Calculations on Cs<sub>2</sub>Mo<sub>3</sub>O<sub>12</sub>Se (P6<sub>3</sub>) with r2SCAN yield a distance to the next valence band of 0.00 eV.
With r2SCAN, we obtain for the magnesium tantalum sulfide MgTa<sub>2</sub>S<sub>4</sub> (Imm2) a distance to the next valence band of 1.70 eV.
Calculations on SrZrF6 (R-3m) with r2SCAN yield a distance to the next valence band of 0.46 eV.
With r2SCAN+rVV10, we obtain for C<sub>26</sub>H<sub>42</sub>Si<sub>2</sub> (P-1) a distance to the next valence band of 0.00 eV.
With r2SCAN, we obtain for Bi2Ti2O7 (Fd-3m) a distance to the next valence band of 0.00 eV.
Calculations on the strontium zirconium fluoride Sr<sub>2</sub>ZrF<sub>8</sub> (C2/m) with r2SCAN yield a distance to the next valence band of 0.00 eV.
With r2SCAN+rVV10, we obtain for Ba<sub>3</sub>Sb<sub>2</sub>O (Pbam) a distance to the next valence band of 0.00 eV.
With r2SCAN, we obtain for the barium iridium tantalum oxide Ba<sub>2</sub>IrTaO<sub>6</sub> (Fm-3m) a distance to the next valence band of 0.00 eV.
With r2SCAN+rVV10, we obtain for Rb3Sc3TiS8 (R-3m) a distance to the next valence band of 0.00 eV.
With r2SCAN+rVV10, we obtain for C<sub>6</sub>H<sub>12</sub>CaO<sub>14</sub>P<sub>2</sub> (P-1) a distance to the next valence band of 0.01 eV.
With r2SCAN+rVV10, we obtain for C18H12O6Si (P-1) a distance to the next valence band of 0.01 eV.
Calculations on the lithium barium germanide LiBa<sub>2</sub>Ge<sub>3</sub> (Fddd) with r2SCAN yield a distance to the next valence band of 0.36 eV.
Calculations on TaSrO<sub>2</sub>N (Ima2) with r2SCAN yield a distance to the next valence band of 0.79 eV.
Calculations on C<sub>10</sub>H<sub>24</sub>Ga<sub>2</sub>I<sub>6</sub>P<sub>2</sub> (P-1) with r2SCAN+rVV10 yield a distance to the next valence band of 0.03 eV.
Calculations on PbRb<sub>2</sub>TeS (P2<sub>1</sub>/m) with r2SCAN+rVV10 yield a distance to the next valence band of 0.31 eV.
Calculations on Bi<sub>3</sub>BS<sub>6</sub> (Cmc2<sub>1</sub>) with r2SCAN yield a distance to the next valence band of 0.00 eV.
With r2SCAN+rVV10, we obtain for AuRb<sub>5</sub>O<sub>2</sub>Se (P4/mmm) a distance to the next valence band of 0.00 eV.
With r2SCAN+rVV10, we obtain for Y3AlSe6 (Cmc21) a distance to the next valence band of 0.05 eV.
Calculations on C<sub>19</sub>H<sub>13</sub>ClN<sub>2</sub> (P-1) with r2SCAN+rVV10 yield a distance to the next valence band of 0.01 eV.
With r2SCAN+rVV10, we obtain for Ca<sub>3</sub>TeSe<sub>2</sub> (P-3m1) a distance to the next valence band of 0.00 eV.
With r2SCAN+rVV10, we obtain for C2H3N3OS (P-1) a distance to the next valence band of 0.01 eV.
With r2SCAN+rVV10, we obtain for K<sub>4</sub>OSe (P2<sub>1</sub>/c) a distance to the next valence band of 0.00 eV.
With r2SCAN, we obtain for Cs2HgZn2H6 (P-1) a distance to the next valence band of 0.90 eV.
With r2SCAN+rVV10, we obtain for K<sub>3</sub>WOS<sub>4</sub>H (Pmn2<sub>1</sub>) a distance to the next valence band of 0.00 eV.